Calculated properties

r2SCAN predicts that Ba2CaAg2CuF14 (C2/c) has an n-type DOS effective mass of 15 m0, a conduction-band effective DOS at 300 K of 1.4e+21 cm^-3, an energy offset of the next same-spin conduction band of 0.00 eV, a hole DOS mass m_dh of 19 m0, a N_v at 300 K of 2.1e+21 cm^-3 and a ΔE to next VB (same spin) of 0.00 eV.

r2SCAN gives Sn2Ta2O7 (Fd-3m) an n-type DOS effective mass of 1.9 m0, a conduction-band effective DOS at 300 K of 6.8e+19 cm^-3, a splitting between the lowest and second-lowest conduction bands of 0.00 eV, a hole mass of 6.7 m0, a hole DOS mass m_dh of 14 m0 and a N_v at 300 K of 1.3e+21 cm^-3.